First-principles data

Q: What does ωB97M-V//ωB97X-D3(BJ) give for gaseous InMe(NH2)⁺ (cation of: amido(methyl)indium)?
A: The spin degeneracy of the electronic ground state is 1.

Q: What does ωB97M-V//ωB97X-D3(BJ) give for gaseous ZrCl2(NMe2)⁻ (anion of: dichloro(dimethylamido)zirconium)?
A: The spin degeneracy of the electronic ground state is 1.

Task: estimate the ωB97M-V//ωB97X-D3(BJ) result for gaseous RhHF2 (name: difluorohydridorhodium).
Answer: spin degeneracy of the electronic ground state 3

Task: estimate the ωB97M-V//ωB97X-D3(BJ) result for gaseous ReI5⁻ (anion of: rhenium pentaiodide).
Answer: spin degeneracy of the electronic ground state 4

Q: What does ωB97M-V//ωB97X-D3(BJ) give for gaseous BiBr⁻ (anion of: bismuth monobromide)?
A: The spin degeneracy of the electronic ground state is 2.

Q: What does ωB97M-V//ωB97X-D3(BJ) give for gaseous NO2⁻ (anion of: nitrogen dioxide)?
A: The spin degeneracy of the electronic ground state is 1.

Q: What does ωB97M-V//ωB97X-D3(BJ) give for gaseous Mg(SH)⁺ (cation of: (sulfanyl)magnesium)?
A: The spin degeneracy of the electronic ground state is 1.

Task: estimate the ωB97M-V//ωB97X-D3(BJ) result for gaseous Ni(CH3C(O)CHC(CH2)O)(acac) (acac: acetylacetonate) (remark: a ground state's spin is unsure).
Answer: ground-state spin degeneracy 2S+1 4

Task: estimate the ωB97M-V//PBE0-D3(BJ) result for gaseous Pb(OH).
Answer: ground-spin-state multiplicity 2

Task: estimate the ωB97M-V//ωB97X-D3(BJ) result for gaseous Co(O2CH)⁻ (rearranged, anion of: (formato)cobalt).
Answer: spin degeneracy of the electronic ground state 4

Task: estimate the ωB97M-V//ωB97X-D3(BJ) result for gaseous Y(iPr-fmd)2⁺ (cation of: bis(N,N'-diisopropylformamidinato)yttrium).
Answer: spin degeneracy of the electronic ground state 1

Q: What does ωB97M-V//ωB97X-D3(BJ) give for gaseous MoO2Cl⁻ (anion of: chlorodioxomolybdenum) (remark: a ground state's spin is unsure)?
A: The spin degeneracy of the electronic ground state is 3.

Q: What does ωB97M-V//ωB97X-D3(BJ) give for gaseous Rh(EtCp) (name: (ethylcyclopentadienyl)rhodium)?
A: The spin degeneracy of the electronic ground state is 3.

Q: What does ωB97M-V//ωB97X-D3(BJ) give for gaseous SiF⁻ (anion of: fluorosilylidyne radical)?
A: The spin degeneracy of the electronic ground state is 3.

Q: What does ωB97M-V//PBE0-D3(BJ) give for gaseous W(CO)3?
A: The ground-spin-state multiplicity is 1.

Q: What does ωB97M-V//PBE0-D3(BJ) give for gaseous Fe(nacnac)3 (nacnac: N,N'-dimethyl-2,4-pentanediiminato) (remark: a ground state's spin is unsure)?
A: The ground-spin-state multiplicity is 2.

Q: What does ωB97M-V//ωB97X-D3(BJ) give for gaseous Co(SiH3)(CO)2 (name: dicarbonyl(silyl)cobalt) (remark: a ground state's spin is unsure)?
A: The spin degeneracy of the electronic ground state is 3.

Task: estimate the ωB97M-V//ωB97X-D3(BJ) result for gaseous PtMe2⁻ (anion of: dimethylplatinum).
Answer: spin degeneracy of the electronic ground state 2

Task: estimate the ωB97M-V//ωB97X-D3(BJ) result for gaseous Ti(C5Me5)⁻ (anion of: (pentamethylcyclopentadienyl)titanium) (remark: a ground state's spin is unsure).
Answer: spin degeneracy of the electronic ground state 3

Task: estimate the ωB97M-V//ωB97X-D3(BJ) result for gaseous RuClBr (name: bromochlororuthenium).
Answer: spin degeneracy of the electronic ground state 5

Task: estimate the ωB97M-V//ωB97X-D3(BJ) result for gaseous RuHCl3⁻ (anion of: trichlorohydridoruthenium) (remark: a ground state's spin is unsure).
Answer: spin degeneracy of the electronic ground state 2

Task: estimate the ωB97M-V//ωB97X-D3(BJ) result for gaseous RuH2F⁺ (rearranged, cation of: fluorodihydridoruthenium).
Answer: spin degeneracy of the electronic ground state 5

Q: What does ωB97M-V//ωB97X-D3(BJ) give for gaseous BaF⁻ (anion of: barium monofluoride)?
A: The spin degeneracy of the electronic ground state is 1.

Task: estimate the ωB97M-V//ωB97X-D3(BJ) result for gaseous Cr(PF3)3⁺ (cation of: tris(trifluorophosphine)chromium).
Answer: spin degeneracy of the electronic ground state 6